Cs3Cl2Br in P-3m1, O substituting for Cl, 1 in 8 by DFT (PBEsol) → computed maximum gap around the Fermi energy 2.876 eV, computed energy of the lowest unoccupied state relative to the highest occupied state 0.611 eV
Bi3Sb3S2Te7 in P1 by optB86b-vdW → direction-averaged hole mass m$_h$ (harmonic mean) 0.379 m0
YCo$_4$Sn$_2$Ge$_4$ in I$\bar{4}$2m, (100) face, 9.8 Å slab by DFT (LDA) → work function 4.56 eV
Ti2VSi3 in Amm2, (010) surface, 3.7 Å film by HISS → D(E) averaged from about 0.2 eV below to about 0.2 eV above E$_F$ 0.578 states/eV per atom
BaCoO$_2$ in P3$_1$21, (10$\bar{1}$0) face, 11.5 Å slab by hybrid DFT (HSE06) → maximum site-projected spin moment 2.563 μ_B
V$_{13}$W$_3$ in Amm2, Nb substituting for W (next to 12 V and 2 W), substitution level 1/6 by DFT (r2SCAN) → D(E) averaged from about 0.4 eV below to about 0.4 eV above E$_F$ 1.391 states/eV per atom
Co2AgAl4 in R-3m, (11-20) surface, 7.0 Å film by DFT (r2SCAN) (remark: doubtful) → work function 4.22 eV
HfCo$_2$P$_2$ in P$\bar{3}$m1, neutral Hf vacancy, cell size N$_{atoms}$ = 30 by DFT (r2SCAN) → average outward displacement of the defect's nearest neighbors -0.034 Å, maximum host-atom displacement 0.034 Å
TlGeF$_2$Br in P$\bar{1}$, neutral Tl vacancy, cell size N$_{atoms}$ = 30 by DD-r2SCANH (remark: doubtful) → computed maximum gap around the Fermi energy 2.559 eV
Ni$_3$Si$_4$ in R$\bar{3}$m by MACE-MPA-0 (machine-learned potential) → ΔE$_f$ -0.39 eV atom⁻¹
MgCd$_2$Se$_3$ in Cc by DFT (PBEsol) → cell volume per atom 27.5 Å3/atom
WMoSe2Te2, neutral Te vacancy in a sheet, 36-atom cell, from the pure elements by DFT (LDA) (remark: doubtful: it includes the strain energy of another functional's geometry) → ΔE$_f$ 2.64 eV
CuAl$_{11}$ in C2/m, (100) face, 14.5 Å slab by SevenNet-l3i5 (machine-learned potential) → γ$_{surf}$ 0.60 J/m^2
CdInGaSe$_2$Te$_2$ in C2 by DFT (PBEsol) → effective mass of electrons 0.11 m0
ScZrAl in I4mm, Hf substituting for Zr, substitution level 1/9 by SevenNet-l3i5 (machine-learned potential) (remark: doubtful: it relaxed to a cell whose proportions differ from the given one's by over 8%) → substitution energy 0.06 eV
TiFeCoSn in F-43m, (110) surface, 6.3 Å film by DFT (r2SCAN) (remark: doubtful) → avg. NN distance r$_{NN}$ 2.590 Å, slab thickness d between the centres of the outermost atoms 4.679 Å, smallest interatomic separation 2.516 Å
SrPd$_2$ZnGa in I$\bar{4}$m2, neutral Zn vacancy, cell size N$_{atoms}$ = 25 by optB88-vdW → D(E) averaged from about 0.4 eV below to about 0.4 eV above E$_F$ 0.442 states/eV per atom
Sc$_{10}$Ga$_3$Sb$_3$ in P$\bar{6}$2m, neutral antisite Sc on the Sb sublattice, supercell size: 32 atoms, reference: pure elements by PET-OMat-S (machine-learned potential) → ΔE$_f$ 3.51 eV
Ag$_2$Al in C2/c, (001) face, 4.6 Å slab by r2SCAN+SOC (remark: doubtful) → D(E) averaged from about 0.2 eV below to about 0.2 eV above E$_F$ 0.371 states/eV per atom
AlFe$_9$Si$_6$ in C2/m, two widely spaced dopants by hybrid DFT (HSE06) → D(E) averaged from about 0.4 eV below to about 0.4 eV above E$_F$ 0.228 states/eV per atom, degree of spin polarisation around E$_F$ -23.76 %, maximum site-projected spin moment 2.611 μ_B
MgZr3Pt2PdAl2 in Amm2, (010) surface, 6.2 Å film by BEEF-vdW → γ$_{surf}$ 2.02 J/m^2
V$_8$Se$_3$S in I4mm by r2SCAN+D3(BJ) → cell volume per atom 15.2 Å3/atom
Cs$_2$Cd$_2$SPo$_2$ in C2/m, neutral Cd vacancy, cell size N$_{atoms}$ = 28 by DFT (r2SCAN) (remark: doubtful: the moment doesn't fit the electron count, so bands are partly filled on this k-mesh) → computed maximum gap around the Fermi energy 1.200 eV, computed energy of the lowest unoccupied state relative to the highest occupied state 0.000 eV
SrMgHfPt$_2$ in I$\bar{4}$m2, Au substituting for Pt, substitution level 1/10 by DFT (LDA) (remark: doubtful: it includes the strain energy of another functional's geometry) → substitution energy 1.01 eV
Ba6PtS5 in C2/m, (010) surface, 6.7 Å film by r2SCAN+rVV10 → γ$_{surf}$ 0.91 J/m^2
Mg$_2$YAg in F$\bar{4}$3m, (110) face, 7.4 Å slab by hybrid DFT (HSE06) (remark: doubtful: it includes the strain energy of another functional's geometry) → γ$_{surf}$ 0.93 J/m^2
ZrSnTe$_4$ in Imma by DFT (LDA) → D(E) averaged from about 0.4 eV below to about 0.4 eV above E$_F$ 0.560 states/eV per atom
LaRhPF in P4/nmm, neutral antisite La on the Rh sublattice, cell size N$_{atoms}$ = 32 by vdW-DF3-opt2 → D(E) averaged from about 0.4 eV below to about 0.4 eV above E$_F$ 0.453 states/eV per atom
TiIrCuAl in F-43m, neutral Cu vacancy, 32-atom cell by rev-vdW-DF2 → D(E) averaged from about 0.4 eV below to about 0.4 eV above E$_F$ 0.684 states/eV per atom
SrPd2Si2 in I4/mmm, (100) surface, 4.3 Å film by DFT (r2SCAN) → γ$_{surf}$ 1.07 J/m^2
MoCoNi in P3m1 by DFT (PBEsol) → cell volume per atom 12.1 Å3/atom
La$_2$Rh$_4$ZnGa$_3$ in P$\bar{4}$m2, Li substituting for Zn, substitution level 1/4 by DFT (r2SCAN) → lattice parameter a 4.315 Å, cell length c 10.06 Å, mean dopant–neighbour distance over the 4 closest atoms 2.575 Å, ΔV/V (per-atom volumes) -0.114 %